Simulation summary

compound  space group  case  theory  remark  result
Ni(tmeda)(CH3)Cl adsorbed on Al-terminated NiAl(100)  -  tmeda: tetramethylethylenediamine  rev-vdW-DF2  a bond is so stretched that an adsorbate may be little more than its pieces  shortest Ni-Al distance (adsorbate Ni, surface Al) 2.39 Å; shortest C-Al distance (adsorbate C, surface Al) 2.04 Å; shortest Cl-Al distance (adsorbate Cl, surface Al) 2.24 Å; Ni–N bond distance in the adsorbate 2.30 Å; largest C-N bond length inside the adsorbate 1.50 Å; C-C bond length of the adsorbed species 1.53 Å
gaseous SeS2  -  name: selenium disulfide  binary-encounter-Bethe (BEB) theory on G0W0 levels//ωB97X-D3(BJ)  this method missed its lab check; spin-contaminated  total electron-impact ionization cross section at the peak 12.1 Å²
amorphous indium-zinc oxide (1:1 In:Zn)  -  Zn atom (bonded to 5 O and 1 H; to 4 O without the defect; 1.99 Å from the defect) at interstitial H (charge -1; as H on metal; nearest metals In at 1.9 Å, Zn at 2.0 Å, In at 2.2 Å, In at 3.0 Å and In at 3.4 Å)  HSE06 on r2SCAN geometries  such values missed their lab check; a learned potential made the glass; usually not the lowest form at this charge; includes a lasting rearrangement of the glass  zinc-67 quadrupolar coupling C_Q -20.0 MHz
h-boron nitride  P6<sub>3</sub>/mmc  complex of a N-on-B antisite and Be at the B position, at the measured lattice, charge +1, Cs symmetry, atom: the defect's N, with 3 N as neighbours  DFT (r2SCAN)  -  largest wavenumber from the one-atom partial Hessian (rest of the lattice frozen) 1172 cm⁻¹; ν̃_E (intermediate-stiffness axis, all other atoms fixed) 1058 cm⁻¹; Einstein wavenumber along the softest principal axis (all other atoms fixed) 612 cm⁻¹
amorphous indium-zinc oxide (5:1 In:Zn)  -  O atom (bonded to 2 In and 2 Zn; 2.77 Å from the defect) at an O vacancy with one H 2.3 Å away (charge -1; as H on metal; the missing O was bonded to 1 In and 2 Zn; the metals nearest to the vacant site are Zn at 1.5 Å, Zn at 1.6 Å, In at 1.8 Å, In at 3.0 Å and In at 3.7 Å)  DFT (r2SCAN)  such values missed their lab check; a learned potential made the glass; it may ionize in a larger cell; metals trap two of the electrons, and in HSE06 such forms are almost never as stable as charge +1; the sign means little, as η is near 1  C_Q (e²qQ/h) of ¹⁷O -2.69 MHz; electric-field-gradient (EFG) asymmetry η 0.96
shorted capacitor of tetragonal (P42/nmc) Hf0.5Zr0.5O2 (100) between O-ended IrO2(100) electrodes  -  8 cation planes thick, ordered alloy, clamped to the polar phase's lattice, pseudocubic indices, fourfold axis in the plane along the polar phase's long axis, rutile IrO2 strained to fit the film, abrupt single-domain model, planes counted from an interface, mean of both sides  r2SCAN+rVV10  not checked against measurements; an electrode reconstructed  Fermi-level density of states of cation layer 1 0.0405 per eV per cation; Fermi-level density of states of cation layer 2 0.00265 per eV per cation; Fermi-level density of states of cation layer 3 0.00022 per eV per cation; Fermi-level density of states of cation layer 4 1.85e-05 per eV per cation
gaseous TiF3(NH3)  -  name: amminetrifluorotitanium  CCSD(T)//ωB97X-D3(BJ)  not checked against measurements; a ground state's spin is unsure; this method's vertical and adiabatic electronic energies are in an impossible order, so at least one is poor  adiabatic electron affinity (AEA) with the anion as a loose complex of fragments 0.14 eV
reaction OH* → H* + O* on Al/Cu-terminated η2-CuAl(001) (axes b < c < a)  -  -  rev-vdW-DF2  not checked against measurements  ΔE<sub>rxn</sub> (species adsorbed separately) -0.05 eV
Co_2/α-MoO<sub>3</sub>(010) (clean surface)  -  lowest flat-lying form  r2SCAN+rVV10  may include a change of the surface itself; an atom lies within the surface; the flat form isn't level  shortest Co-Co distance in the cluster 2.80 Å; shortest interatomic distance to O in the surface 1.80 Å; total Bader charge of the cluster 2.14 e; total Hirshfeld spin moment of the cluster 1.1 μB; cluster adhesion energy referenced to the unrelaxed gas-phase cluster in its supported shape (positive means bound) 6.51 eV
clean Cu(111) surface  -  intact adsorbed P(NMe2)3, coverage 1.14 per nm²  r2SCAN on r2SCAN+rVV10 geometries  -  work function after adsorption 3.01 eV
amorphous indium gallium zinc oxide with an atomic ratio of In:Ga:Zn = 2:3:1  -  Zn atom (bonded to 4 O; to 5 O without the defect; 2.26 Å from the defect) at an O vacancy with one H 6.0 Å away (charge -1; as H on metal; the missing O was bonded to 1 In and 2 Ga; the metals nearest to the vacant site are In at 2.0 Å, Zn at 2.3 Å, Ga at 2.5 Å, Ga at 3.0 Å and In at 3.1 Å)  DFT (r2SCAN)  not checked against measurements; a learned potential made the glass; it may ionize in a larger cell; metals trap two of the electrons, and in HSE06 such forms are almost never as stable as charge +1; without the cell's charged background, about 0.2 eV higher per unit of positive charge; with the core hole its sign may differ  Zn 1s binding energy shift in the initial-state approximation, relative to the Zn mean in the pristine film -0.32 eV; Zn 1s binding energy shift without final-state effects, relative to the same atom in the absence of the defect 0.28 eV
the reactant complex of the gas-phase ligand exchange Ru(CH3)Cp(CO)2 + AlCl3 → RuCpCl(CO)2 + Al(CH3)Cl2  -  singlet  ωB97X-D3(BJ)  -  S − ΣS(free reactants) at 298 K, 1 bar -167.1 J/(mol K); additional inter-reactant O–Al bond distance 1.97 Å; Mayer bond order of the additional O–Al bond between the two reactants 0.48; sum of Hirshfeld charges on the atoms of the first reactant 0.28 e
Sb<sub>2</sub>Te<sub>3</sub> (antimony(III) telluride)  R-3m  tetradymite structure, in tension along [10-10], other stresses relaxed  r2SCAN+rVV10  past the first instability in r2SCAN+rVV10  length of the most stretched Sb–Te bond at 20% tensile strain 3.365 Å; length of the most stretched Sb–Te bond at 22.5% tensile strain 3.433 Å; length of the most stretched Sb–Te bond at 23.5% tensile strain 3.485 Å; length of the most stretched Sb–Te bond at 25% tensile strain 3.557 Å; length of the most stretched Sb–Te bond at 27.5% tensile strain 3.700 Å
amorphous indium-gallium oxide (3:1 In:Ga)  -  In atom (bonded to 5 O; to 6 O without the defect; 2.59 Å from the defect) at an O vacancy with one H 3.6 Å away (charge -1; as H on metal; the missing O was bonded to 3 In and 1 Ga; the metals nearest to the vacant site are Ga at 1.3 Å, In at 1.7 Å, In at 2.6 Å, In at 2.6 Å and In at 3.7 Å)  DFT (r2SCAN)  not checked against measurements; a learned potential made the glass; metals trap two of the electrons, and in HSE06 such forms are almost never as stable as charge +1; without the cell's charged background, about 0.2 eV higher per unit of positive charge; with the core hole its sign may differ  In 1s binding energy shift in the initial-state approximation, relative to the In mean in the pristine film 0.15 eV; In 1s binding energy shift without final-state effects, relative to the same atom in the absence of the defect 0.07 eV
wurtzite gallium(III) nitride  -  Tc at the Ga position, charge +1, spin 1/2, about Cs symmetry, nucleus: Ga with 4 N at 1.92 to 2.01 Å, 3.12 Å from the atom with the most spin  hybrid DFT (HSE06)  the isotropic part lacks core polarization  isotropic hyperfine parameter a(⁶⁹Ga) 82.7 MHz; ⁶⁹Ga anisotropic hyperfine parameter b (A∥ = a + 2b) 6.35 MHz
IrSi (iridium monosilicide)  Pnma  vacancy-mediated migration of Cu, on Si's site, paired with a vacancy of Si, axes b < a < c, rich limits set by the pure elements or spontaneous vacancies, ignoring other compounds  RPBE on r2SCAN geometries  the same calculation in r2SCAN missed its lab check; diffusion in real samples may be far faster  E<sub>a</sub> for diffusion, equilibrium c<sub>v</sub>, Ir-rich 2.30 eV; E<sub>a</sub> for diffusion, equilibrium c<sub>v</sub>, Si-rich 3.63 eV